formula; system; theory; remark; result
bare rutile TiO2(110); ordered monolayer of the thiol C11H24OS (R-SH → RS* + H*, R = 11-hydroxyundecyl, H* on a surface anion), 3.49 molecules per nm², 2 per cell; optB88-vdW on rev-vdW-DF2 geometries; "this kind of calculation missed its lab check; sensitive to the slab's thickness; such changes were mostly too negative; protons moved, so the layer isn't quite the equation's product"; ΔWF upon coating (vacuum-level offset, band bending not included) -1.36 eV
a-HfO2 on a-In2O3; "In atom (bonded to 6 O at 2.12 to 2.23 Å; 3.8 Å from the defect's centre; 2.1 Å into the amorphous In2O3 from the interface) at an In vacancy with added 3 H (charge 0; 3.4 Å into the amorphous In2O3 from the interface) in a stack"; r²SCAN ΔSCF on HSE06 geometries; "atoms' shifts narrowly missed their lab check; one small model of the interface; includes a wider rearrangement of the stack"; In 3d BE shift (reference: mean peak position inside the amorphous In2O3, defect absent) -0.25 eV
hydroxylated monoclinic ZrO2(001) surface (7.5 bridging OH/nm²); "surface Zr atom (bonded to 6 O, and to N of the adsorbate; 1.0 Å below the adsorbate-free surface's top heavy atom) beside the adsorbed product of the step O-H* + Zr(NMe2)4 → O-Zr(NMe2)3* + HNMe2, coverage 0.93 per nm²"; HSE06 ΔSCF on r²SCAN+rVV10 geometries; "its lab check passed, but had no case like this; the product may have lower forms; less sure for a transition metal in a compound"; Zr 3d5/2 BE shift from the substrate signal -0.13 eV
the reaction HCOOH* → HCO* + OH* on Ru(0001) precovered with 1.3 dmbd per nm²; 1.59 nm² cell, dmbd: 2,3-dimethylbutadiene; optB88-vdW//rev-vdW-DF2; "the same calculation in rev-vdW-DF2 missed its lab check on clean surfaces' barriers; the clean surface's cell may differ in width"; transition-state energy relative to that on the clean surface, both referenced to the gas phase -0.07 eV
gas-phase dissociative electron attachment e⁻ + ScCp2Br → ScCp2 + Br⁻; -; B2GP-PLYP-D3(BJ)//ωB97X-D3(BJ); not checked against measurements; 0 K thermochemical threshold energy 1.33 eV
a single Sb adatom on bare C54-TiSi2(001); including any reaction with the surface; r²SCAN+rVV10; "this method missed its lab check; it reacts with the surface, and a lower structure may well be missing; the thin slab distorts; the surface is metastable, as it has a lower form"; E_bind vs. free atom (> 0 if bound) 4.18 eV
the reaction CH3CH(CH3)OH* → CH3C(CH3)OH* + H* on Rh(111) precovered with 9.9 F per nm²; 1.01 nm² cell; optB88-vdW//rev-vdW-DF2; "the same calculation in rev-vdW-DF2 missed its lab check on clean surfaces' barriers; the barrier may be too high, as the path starts above the reactants' lowest state; any barrier to entering the layer is left out; only an estimate, as no saddle converged"; saddle-point energy with respect to the gaseous reactant -0.46 eV
SiO2(101) (α-cristobalite, 4.9 single silanols/nm²); reaction O-H* + AlMe2Cl → O-AlMe2* + HCl (first ligand exchange), 1.63 nm² cell; transition-state theory on HSE06-D3(BJ)//r²SCAN+rVV10 with a CCSD(T) cluster correction; "r2SCAN+rVV10 missed its lab check on barriers; this method's largest rise lies between other states"; "log10 of the pseudo-first-order rate constant (s⁻¹) for reaction of a free site with the gas at 1 Torr and 400 °C 4.4; base-10 logarithm of the forward reaction rate constant (s⁻¹) from the adsorbed complex at 100 °C 3.5; base-10 logarithm of the forward reaction rate constant (s⁻¹) from the adsorbed complex at 200 °C 5.4; base-10 logarithm of the forward reaction rate constant (s⁻¹) from the adsorbed complex at 300 °C 6.6; base-10 logarithm of the forward reaction rate constant (s⁻¹) from the adsorbed complex at 400 °C 7.5"
a-InZnO (In:Zn = 5:1); "O atom (bonded to 2 In and 2 Zn; 3.19 Å from the defect) at an O vacancy (charge +2; the missing O was bonded to 2 In and 1 Zn; nearest metals Zn at 2.3 Å, In at 2.3 Å, In at 2.5 Å, Zn at 3.0 Å and Zn at 3.1 Å)"; r2SCAN; "not checked against measurements; a learned potential made the glass; without the cell's charged background, about 0.2 eV higher per unit of positive charge; with the core hole its sign may differ"; "initial-state O 1s core-level binding energy shift relative to the O average in the defect-free film -0.47 eV; defect-induced initial-state shift in the O 1s binding energy of the same atom 0.21 eV"
XeF2/GaAs(110), clean surface; coverage 0.74 per nm², reacted: split into Xe (unbound), F (on Ga) and F (on As), 2 Xe-F bonds opened; r²SCAN+rVV10; -; E_ads,nl (nonlocal dispersion part of the adsorption energy) -0.21 eV
bimolecular gas-phase exchange MoF6 + In(CH3)3 → Mo(CH3)F5 + In(CH3)2F; -; PW6B95-D3(BJ)//ωB97X-D3(BJ) (ωB97X-V for some structures); not checked against measurements; enthalpy barrier at 298 K with respect to the free reactants on the singlet potential energy surface 18.6 kJ/mol
amorphous In-Zn oxide (In:Zn = 2:1); "O atom (bonded to 2 In and 2 Zn; 3.03 Å from the defect) at interstitial H (charge +1; as a hydroxyl; nearest metals Zn at 2.4 Å, Zn at 2.6 Å, In at 2.7 Å, In at 2.9 Å and In at 2.9 Å)"; r2SCAN; "such values missed their lab check; a learned potential made the glass; the sign means little, as η is near 1"; "nuclear quadrupole coupling constant C_Q of ¹⁷O -2.01 MHz; quadrupole asymmetry parameter η 0.94"
dissociation of Al(C2H5)3* into Al(C2H5)2* and C2H5* on the Al/Ir-terminated IrAl(110) surface precovered with 15.6 Ir atoms per nm²; 1.02 nm² cell; optB88-vdW//rev-vdW-DF2; "the same calculation in rev-vdW-DF2 missed its lab check on clean surfaces' barriers; no saddle, as the path falls straight to the products"; maximum energy along the proposed reaction path, relative to the gas-phase reactant -3.20 eV
reaction chd* → cyclo[CH2CHCHCHCHCH]* + H* on Ir(111) precovered with 3.1 acac per nm²; 1.61 nm² cell, acac: acetylacetonate, chd: 1,3-cyclohexadiene; optB88-vdW//rev-vdW-DF2; "the same calculation in rev-vdW-DF2 missed its lab check on clean surfaces' barriers; the layer has a lower arrangement that the search missed; the layer rearranges into a higher form than its reference, and a lower one may exist; the search may have missed a lower arrangement of the layer"; "transition-state energy relative to the adsorbed reactant 1.25 eV; saddle-point energy with respect to the gaseous reactant 0.70 eV"
diamond-cubic germanium; substitutional Mg, at the measured lattice, charge -1, spin 1/2, about Cs symmetry, nucleus: Ge with 4 Ge at 2.44 to 2.46 Å, 6.32 Å from the atom with the most spin, mean of 2 alike; HSE06; "not fully relaxed; probably depends on the cell's size; sensitive to the k-mesh"; "atomic spin population (Voronoi partitioning) 0.022 electrons; atomic s spin population ρ_s (PAW sphere) 0.001 electrons; l = 1 component of the spin population in the atom's PAW sphere 0.014 electrons; d-orbital spin population in the atom's PAW sphere 0.001 electrons"
β-Si3N4(0001) slab terminated by 6.0 NH2 and 6.0 NH per square nanometer of surface; intact adsorbed SiH2(NEt2)2, coverage 0.67 per nm²; r²SCAN on r²SCAN+rVV10 geometries; -; adsorbate-induced vacuum level shift relative to the adsorbate-free surface 0.03 eV